Calculated properties

| Compound | Symmetry | System | Method | Result |
|---|---|---|---|---|
| RuMoVTa | P4mm | (100) biaxial strain, ε_∥ = +1.5%, ε_⊥ = 0 | PET-MAD-S 1.6 (machine-learned potential) | strain energy E_s 10.17 meV/atom; mean in-plane stress (negative in compression) 6.998 GPa |
| In5AlAs2Sb4 | P3m1 | +1% biaxial strain in the (0001) plane | SCAN+rVV10 | strain energy E_s 1.828 meV/atom; mean in-plane stress (negative in compression) 1.080 GPa |
| AlGa2N3 | P3m1 | uniaxial strain ε = +1% along [0001] | vdW-DF3-opt1 | strain energy E_s 1.255 meV/atom; uniaxial stress (tension positive) 3.708 GPa |
| rhombohedral barium titanate | - | (11-20) plane strained biaxially by +1.6% | BEEF-vdW | strain energy E_s 3.857 meV/atom; mean in-plane stress (negative in compression) 3.026 GPa |
| rhombohedral TaBiBa2O6 | - | (10-10) plane strained biaxially by +1% | PBEsol | strain energy E_s -0.263 meV/atom; mean in-plane stress (negative in compression) 0.960 GPa |
| Hf3SnO8 | I-42m | +3.6% biaxial strain in the (001) plane, other dimensions held | mBEEF | strain energy E_s 47.19 meV/atom; mean in-plane stress (negative in compression) 18.40 GPa |
| Y2MgF8 | C2/m | uniaxial strain ε = +1.5% along [010] | PET-OMat-S (machine-learned potential) | strain energy E_s 1.534 meV/atom; uniaxial stress (tension positive) 2.436 GPa |
| Al5InN4As2 | R3 | (0001) plane strained biaxially by +1.6% | r2SCAN | strain energy E_s 6.553 meV/atom; mean in-plane stress (negative in compression) 4.074 GPa |